Simulation summary

interstitial H near the interface of amorphous SiO2 on amorphous InGaZnO4 (model 2), 0.8 Å into the amorphous InGaZnO4 from interface 2, bonded to 1 O at charge +1, bonded to 1 Ga + 1 In at charge -1 by TASK (remark: one site in one model; shallow levels aren't counted) → equilibrium charge state over the entire bandgap of amorphous InGaZnO4 1 e
substitutional carbon (C_O) near the interface in an amorphous Al2O3-on-InGaZnO4 stack, both layers amorphous, at a depth of 6.3 Å in amorphous InGaZnO4 from interface 2 by DFT (r2SCAN) (remark: one site in one model; shallow levels aren't counted; includes a wider rearrangement of the stack) → equilibrium charge state over the entire bandgap of amorphous InGaZnO4 4 e